Calculated properties

When an N atom (bonded to 2 C and Zr, and to Si of the surface) of intact adsorbed ZrCp(NMe2)3 on fluorine-passivated Si(100)-2×1 surface with a single F on every dimer atom (adsorbed at a surface density of 0.85 × 10¹⁴ per cm²) is calculated with r2SCAN ΔSCF on r2SCAN+rVV10 geometries (remark: not checked against measurements; at best metastable, as a reacted form is lower), the N 1s CLS relative to gas-phase ZrCp(NMe2)3 reference (N bonded to 2 C and Zr, mean over 3 atoms) is 2.09 eV, the initial-state part of the N 1s shift (relative to N bonded to 2 C and Zr in gaseous ZrCp(NMe2)3, a mean over 3 such atoms) is 3.52 eV and the final-state (screening) part of the N 1s shift (relative to N bonded to 2 C and Zr in gaseous ZrCp(NMe2)3, a mean over 3 such atoms) is -1.43 eV.
When Mg_Ga substitutional defect at a 30° Shockley partial with Ga core in GaP (F-43m) (Burgers vector 1/6⟨112⟩, line along ⟨110⟩, glide plane (111), core structure: glide set, with its core atoms paired along the line, one defect per 15.4 Å of line) is calculated with r2SCAN (remark: not checked against measurements; includes the potential of a charged line, which depends on the cell), the charge transition level ε(+1/-1) at the dislocation core, relative to the bulk VBM is 0.73 eV.
We ran r2SCAN on Pb-substituted 3C-SiC (F-43m) at a doping level of 3.0×10²¹ atoms/cm³ (6.25% of Si lattice positions) (neutral dopants on a regular lattice, r2SCAN cell of the dopant-free crystal, SOC off) (remark: not checked against measurements) and found that its calculated E_g (undoped host) is 1.720 eV and its energy separation of filled and empty bands in the doped crystal at the calculated k-points is 1.797 eV.
We ran RPBE on diffusion of the interstitial C along the coincidence interface of tetragonal MoSi2(110) with bcc Ta(110) (surface cell ratio 3:7, misorientation 24.7°, Ta strain ε1 = 1.4%, ε2 = -3.1%) (remark: the same calculation in r2SCAN missed its lab check; an idealized interface; the defect probably lies lower away from the interface) and found that its migration energy along [-111] is 1.33 eV, its migration barrier in the plane, perpendicular to [-111] is 1.33 eV, its migration barrier along the easiest direction, referenced to bulk is 0.97 eV and its migration barrier in the easiest direction minus the bulk's, plus the segregation energy is -3.57 eV.
When Cl on O's site in amorphous In-Ga oxide (In:Ga = 1:5) (at an O site originally bonded to Ga at 1.83 Å, Ga at 1.95 Å, Ga at 1.95 Å, Fermi level at the conduction band minimum, against ½Cl2 and ½O2) is calculated with HSE06 (relaxed in HSE06) (remark: a learned potential made the glass; not checked against measurements; one site in one model; includes a lasting rearrangement of the glass), the defect formation energy, q = +1 is 2.08 eV.
We ran PBEsol ΔSCF on r2SCAN+rVV10 geometries on a surface Ag atom (bonded to 9 Ag, and to O of the adsorbate; level with the adsorbate-free surface's top heavy atom) beside the adsorbed product of the step MoO2Cl2 → MoO2Cl* + Cl* on bare Ag(111) (coverage 0.87 per nm²) (remark: its lab check passed, but had no case like this; the product may have lower forms) and found that its E_B(Ag 3d5/2) (E_F = 0, calibrated to one experimental line) is 368.20 eV and its Ag 3d5/2 binding energy shift relative to the substrate peak is -0.12 eV.
We ran PBEsol on C/Ir(100) (single adatom) (remark: not checked against measurements) and found that its energy change on adsorbing an isolated atom on the surface (negative if bound) is -8.580 eV.
We ran PBEsol on HSE06 geometries on Mg on Al's site next to Zr on Al's site in wurtzite AlN (P63mc) (charge -1, spin 1/2, about Cs symmetry, nucleus: Zr with 5 N at 1.99 to 2.73 Å, part of the defect and with the most spin) and found that its Voronoi spin population of the atom is 0.539 electrons.
When an O atom (bonded to 1 In and 2 Zn; to 1 In and 3 Zn without the defect; 3.62 Å from the defect) at an O vacancy (charge +2; the missing O was bonded to 4 Zn; nearest metals Zn at 1.5 Å, Zn at 1.9 Å, Zn at 2.8 Å, Zn at 2.9 Å and Zn at 3.0 Å) in amorphous In-Zn oxide (In:Zn = 1:3) is calculated with HSE06 on r2SCAN geometries (remark: such values missed their lab check; a learned potential made the glass; includes a lasting rearrangement of the glass; the sign means little, as η is near 1), the oxygen-17 quadrupolar coupling C_Q is -3.86 MHz.
When an O-vacancy defect near the Al2O3–4H-SiC(0001) interface (d = 0.8 Å into a-Al2O3 from interface 1, 4H-SiC(0001) Si face / a-Al2O3) is calculated with HSE06 (remark: one site in one model; one charge is only metastable; includes a wider rearrangement of the stack; this method missed its lab check), the position of the 0/-1 charge transition level relative to the valence-band maximum of 4H-SiC is 4.62 eV.
When the reaction of [MoO2(C2O4)(OH)(H2O)]⁻ with C2H2O4 in water to give [MoO2(C2H2O4)(C2O4)(OH)]⁻ and H2O (ligand, in any protonation state: oxalate) is calculated with DLPNO-CCSD(T)/CBS//B3LYP-D4 plus ωB97M-V/SMD solvation with no outer waters (remark: not checked against measurements, and ωB97M-V/SMD's mean absolute error on binding constants is 9.3 log units), the log K value for the reaction at 25 °C is -1.4.
When SiCl4* → SiCl3* + Cl* on Si-terminated Mo3Si(110) with 4.4 Cl nm⁻² preadsorbed (in-plane cell area 1.35 nm²) is calculated with optB88-vdW//rev-vdW-DF2 (remark: the same calculation in rev-vdW-DF2 missed its lab check on clean surfaces' barriers; any barrier to entering the layer is left out; DFT didn't follow the whole path), the transition-state energy relative to the gas-phase reactant is -0.36 eV.
When gaseous SiMe(OEt)2 (name: diethoxo(methyl)silicon) is calculated with binary-encounter-Bethe (BEB) theory on G0W0 levels//ωB97X-D3(BJ) (remark: not checked against measurements), the total electron-impact ionization cross section at 8 eV is 0.0528 Å², the total electron-impact ionization cross section at 10 eV is 0.328 Å², the total electron-impact ionization cross section at 12 eV is 0.799 Å², the total electron-impact ionization cross section at 15 eV is 2.68 Å², the total electron-impact ionization cross section at 20 eV is 7.35 Å² and the total electron-impact ionization cross section at 30 eV is 14.4 Å².
When a Zn atom (bonded to 4 O; 3.88 Å from the defect) at an O vacancy (charge 0; the missing O was bonded to 2 In and 2 Zn; nearest metals Zn at 2.1 Å, Zn at 2.2 Å, In at 2.3 Å, In at 2.6 Å and Zn at 3.3 Å) in non-crystalline In-Zn oxide of metal composition In:Zn = 1:2 is calculated with r2SCAN (remark: not checked against measurements; a learned potential made the glass; with the core hole its sign may differ), the initial-state Zn 1s core-level binding energy shift relative to the Zn average in the defect-free film is -0.21 eV and the change in the atom's initial-state Zn 1s binding energy on introducing the defect is 0.09 eV.
When InSb (F-43m) with Be replacing 1.56% of the In atoms (2.3×10²⁰ cm⁻³) (neutral dopant repeated periodically, cell clamped at the dopant-free r2SCAN+rVV10 lattice, SO coupling ignored) is calculated with TASK on r2SCAN geometries (remark: not checked against measurements), the number of free holes per dopant atom is 1.
When Ge_Al at the Σ5 (310)[001] STGB of CsCl-type RhAl (ground-state solute position, one solute per 0.84 nm² of boundary) is calculated with r2SCAN, the distance from the Ge solute to the nearest Rh atom is 2.51 angstrom, the distance from the Ge solute to the nearest Al atom is 2.55 angstrom, the Bader partial charge of the Ge impurity atom is -0.02 e and the Ge solute Voronoi volume is 14.2 Å³.
When Ni on Hf's site in HfC (Fm-3m) is calculated with r2SCAN (remark: not checked against measurements), the Ni impurity formation energy, referenced to bulk Ni and bulk Hf is 6.11 eV.
When vacancy-mediated Os diffusion in RuTi (Pm-3m) (occupying the Ru lattice site, associated with a missing Ru atom) is calculated with r2SCAN (remark: not checked against measurements; activation energies built on it missed their lab check), the E_m (3D) is 5.24 eV and the E_saddle,max (solute hops) − E_min (solute–vacancy pair) is 5.24 eV.
When Ca on Ga's site next to interstitial Li in wurtzite GaN (P63mc) (charge +1, spin 1/2, about Cs symmetry, nucleus: Ga with 4 N at 1.93 to 1.95 Å, 4.6 Å from the atom with the most spin, mean of 2 alike) is calculated with DD-PBE0 on HSE06 geometries (remark: the isotropic part lacks core polarization), the ⁶⁹Ga isotropic hyperfine coupling is -6.21 MHz and the ⁶⁹Ga anisotropic hyperfine parameter b (A∥ = a + 2b) is 3.71 MHz.
We ran HSE06 on the (Hf_Al–Hf_Al) defect complex in α-Al2O3 (R-3c) (charge -1, spin 1/2, about Ci symmetry, nucleus: O with 3 Al at 1.83 to 2.11 Å and 1 Hf at 2.13 Å, 2.13 Å from the atom with the most spin, mean of 2 alike) and found that its smallest-magnitude principal value of the ¹⁷O hyperfine tensor is -0.58 MHz, its intermediate-magnitude principal value of the ¹⁷O hyperfine tensor is -1.12 MHz, its ¹⁷O HFC principal value A_ii (greatest in magnitude) is -13.6 MHz and its core-polarisation term of the isotropic ¹⁷O HFCC is 2.47 MHz.
When a Na_i center in GaSb (ground-state configuration along the migration path) is calculated with HSE06 (remark: not checked against measurements), the relaxation volume for q = +1, E_F at the VBM is 17.7 Å³ and the trace of the relaxation volume tensor for q = +1, E_F at the CBM is 42.2 Å³.
We ran PBEsol on HSE06 geometries on a Mn_Hf center in HfZrO4 (Pc) (polar orthorhombic, Hf–Zr ordered on alternate (001) planes, defect charge +1, spin 2, roughly C1-symmetric) (remark: a state with opposed spins is lower; the ground state is unsure) and found that its net unpaired spin on all hafnium atoms combined is 0.00 electrons, its net unpaired spin on all manganese atoms combined is 2.72 electrons, its net unpaired spin on all oxygen atoms combined is 1.25 electrons and its net unpaired spin on all zirconium atoms combined is 0.02 electrons.
We ran PBEsol on HSE06 geometries on the (W_In–V_Ga) defect complex in InGaZnO4 (P2/m) (Ga and Zn ordered in rows, charge -1, spin 1/2, on the In site with 6 O at a mean 2.19 Å, about C1 symmetry, nucleus: O with 1 W at 1.98 Å, 1 Zn at 2.08 Å and 2 In at 2.22 to 2.23 Å, 1.98 Å from the atom with the most spin) (remark: sensitive to the k-mesh) and found that its ¹⁷O A_iso is -5.01 MHz, its ¹⁷O anisotropic HFCC A_aniso (A∥ = A_iso + 2A_aniso) is -5.54 MHz, its e²qQ/h for ¹⁷O is 0.92 MHz and its Voronoi spin population of the atom is 0.048 electrons.
When an ordered monolayer of the thiol C12H23F3S (R-SH → RS* + ½ H2, R = 12,12,12-trifluorododecyl) on bare (100) surface of TiN (packing density 4.48 molecules/nm², 2 per supercell) is calculated with optB88-vdW on rev-vdW-DF2 geometries (remark: this kind of calculation missed its lab check; such changes were mostly too negative; noisy by about 0.05 eV), the change in work function after coating (Δφ) is 2.81 eV.